First-principles data

At the PET-OMat-S (machine-learned potential) level, the (010) orthorhombic NbTiGe4 surface (space group #38) (thickness t = 7.4 Å) shows a surface energy of 1.33 J/m^2.
According to DFT-r2SCAN, the (100) monoclinic FeAsS surface (space group #14) (thickness t = 15.6 Å) (remark: doubtful: it includes the strain energy of another functional's geometry) has a surface energy of 1.20 J/m^2.